Calculated properties

Calculations on wurtzite-phase AlN ((0001) film biaxially strained by -2%, P reversal in 48 f.u., lowest path found, path unconstrained) with r2SCAN+rVV10 (remark: not checked against measurements) yield a switching barrier of 106.1 meV per formula unit.
Calculations on the reaction Hacac → acac* + H* (by O-H scission; Hacac = acetylacetone (enol)) on amorphous MoO3 with 4.1 OH/nm² (model of the native oxide on Mo) (surface cell area 1.46 nm²) with ωB97M-V//r2SCAN+rVV10 (remark: not checked against measurements; one patch of a glass that a learned potential made; the product is barely a minimum) yield a reaction energy (from the separated reactants to the adsorbed products) of -0.60 eV.
With r2SCAN + T-matrix and Boltzmann transport, we obtain for a Mg_Si center in beta-trisilicon tetranitride (charge q = 0, 2S = 2, n_def = 1×10²⁰ cm⁻³, T = 300 K, BTE-RTA) (remark: this method missed its lab check; leaves out scattering by the defect's spin or reorientation; this method makes the pure crystal's conductivity far too high; the force constants are rough; sensitive to a small gap between the defect's levels) a phonon frequency (below which 50% of the heat is carried) of 2.7 THz and a phonon mean free path (below which 50% of the heat is carried) of 330 nm.
Calculations on RuO4/anatase-TiO2(101), clean surface (not dissociated, surface concentration 0.86E14 cm-2) with r2SCAN+rVV10 (remark: not checked against measurements) yield an adsorption energy (negative if bound) of -0.84 eV.
With optB88-vdW//rev-vdW-DF2, we obtain for the reaction MoO2(CH3)I* + H* → MoO2I* + CH4* on Mo(110) (remark: the same calculation in rev-vdW-DF2 missed its lab check; the saddle is only one stage's, and another may be higher; DFT didn't follow the whole path) an activation barrier from the separately adsorbed reactants of 0.68 eV.
Calculations on a S_i center in cubic diindium trioxide (in the lowest-energy configuration along its migration path) with r2SCAN (remark: a rival form or path lies close; not checked against measurements) yield a lowest principal value of the elastic dipole (positive if it expands the crystal) (charge +2, Fermi level at the valence band top) of 14.0 eV, a middle principal value of the elastic dipole (positive if it expands the crystal) (charge +2, Fermi level at the valence band top) of 22.8 eV and a highest principal value of the elastic dipole (positive if it expands the crystal) (charge +2, Fermi level at the valence band top) of 27.8 eV.
With HSE06 on r2SCAN geometries, we obtain for an O atom (bonded to 3 Ga; 2.74 Å from the defect) at interstitial H (charge -1; as H on metal; nearest metals Zn at 1.6 Å, Ga at 2.2 Å, Ga at 2.4 Å, Ga at 2.9 Å and Ga at 3.0 Å) in amorphous Ga-Zn-O with Ga:Zn = 1:1 (remark: such values missed their lab check; a learned potential made the glass; usually not the lowest form at this charge) a quadrupole coupling C_Q of ¹⁷O of 5.98 MHz.
Calculations on polar orthorhombic (Pca21) Hf0.5Zr0.5O2 ((001)-oriented film at -2% epitaxial strain, biaxial, one Hf16Zr16O64 special quasirandom structure, uniform switching through the t-phase) with PBEsol (remark: not checked against measurements) yield a switching barrier of 61.2 meV per formula unit and a spontaneous polarization (half the charge switched along c) of 60.7 μC/cm².
With r2SCAN+rVV10, we obtain for a Si dangling bond (backed by two Si and one Ge, a centre of the Pb family) near the interface of Si0.75Ge0.25(001)/SiO2 interface with Si0.75Ge0.25 pseudomorphically strained to Si (0.9 Å into the Si0.75Ge0.25 from interface 1, total charge 0, reaction: Si• + NH3 → Si-NH2 + H) (remark: one path at one site in one model; the bonds that change differ from those named; the released atom ends up bonded, not free; may include a change elsewhere in the stack; not checked against measurements) an energy of the transition state relative to the neutral dangling bond alone and NH3 in the gas of 0.38 eV.
Calculations on a Si dangling bond (backed by three O) with added Cl near the interface of nitrided SiO2 on Si(001) (z = 5.9 Å into amorphous SiO2, with z = 0 at interface 1) with r2SCAN (remark: one site in one model; shallow levels aren't counted; a lower structure may be missing) yield a stable charge across the gap of Si of 0.00 e.
Calculations on the reaction Hf(NMe2)4 → C8H23HfN4* + H* (by C-H scission; Hf(NMe2)4 = tetrakis(dimethylamido)hafnium) at a full inhibitor layer of acetic acid (bound by AcOH → C2H3O2* + ½ H2; 6.8 per nm²) on bare cobalt(0001) (surface cell area 1.47 nm²) with r2SCAN+rVV10 (remark: the inhibitors move aside, over an unknown barrier) yield a reacting C-H distance at the transition state of 1.72 Å, a reacting H-Co distance at the transition state of 2.03 Å and a reacting C-Co distance at the transition state of 3.07 Å.
Calculations on the gas-phase dissociation In(C5Me5)Me2 → InMe2 + C5Me5 with r2SCAN-D4//ωB97X-D3(BJ) (remark: not checked against measurements) yield a bond dissociation energy at 0 K of 2.07 eV.
Calculations on a Ga atom (bonded to 5 O; 3.88 Å from the defect) at an O vacancy (charge 0; the missing O was bonded to 3 Ga; nearest metals Ga at 1.4 Å, Ga at 1.6 Å, Ga at 2.3 Å, Zn at 3.2 Å and Ga at 3.3 Å) in amorphous Ga-Zn-O with Ga:Zn = 2:1 with r2SCAN (remark: not checked against measurements; a learned potential made the glass; with the core hole its sign may differ) yield an initial-state Ga 1s binding-energy shift (relative to its element's mean in the defect-free film) of 0.04 eV and an initial-state Ga 1s binding-energy shift (relative to the same atom without the defect) of 0.09 eV.
Calculations on surface-bound MoF2 on silicon-terminated tetragonal MoSi2(112) with rev-vdW-DF2 (remark: the surface itself rearranges; some starts fell apart, so it may be short-lived) yield a net Bader charge on the adsorbate of -1.35 e, a work function change on adsorption (one adsorbate per 1.24 nm²) of -0.11 eV and a highest harmonic wavenumber of the adsorbate of 498 cm-1.
With LDA, we obtain for polar orthorhombic (Pca21) HfO2 with Sc on 3.12% of the cation sites and Nb on 3.12% of the cation sites (stress-free, one quasi-random Hf30ScNbO64 cell, uniform polarization reversal with the polar and spacer layers swapping roles) (remark: not checked against measurements; another path to the same state is lower) a switching barrier of 128.8 meV per formula unit.
Calculations on dissociation of adsorbed cyclo[CH2CH2CH2CH2CH2] into cyclo[CH2CH2CH2CH2CH]* and H* on W(110) with optB88-vdW//rev-vdW-DF2 (remark: the same calculation in rev-vdW-DF2 missed its lab check) yield an activation barrier from the adsorbed reactant of 0.67 eV and an energy of the transition state relative to the gas-phase reactant of 0.04 eV.